{"formula": "C4H4GaI3N2", "sg": "P-1, #2", "case": "+1.6% (001) biaxial strain, out-of-plane dimension fixed", "xc": "HSE12s+SOC", "calculated band gap [eV]": 3.22}
{"formula": "WRu2Pt", "sg": "Amm2, #38", "case": "ε_biax = -2% in the (001) plane", "xc": "hybrid DFT (HSE06)", "calculated band gap [eV]": 0.00}